DFT results

Sc₂WO₆(100) [P4₂/mnm] by r²SCAN -> surface energy 1.14 J/m²
Zn₂GaO₂N(110) [Cmc2₁] by r²SCAN -> surface energy 1.43 J/m²
Cu₂CdSnTeS₃(001) [Cm] by r²SCAN (remark: may be polar) -> surface energy 0.78 J/m²
Na₆ScTa₃Si₆O₂₄(010) [P1] by r²SCAN -> surface energy 1.07 J/m²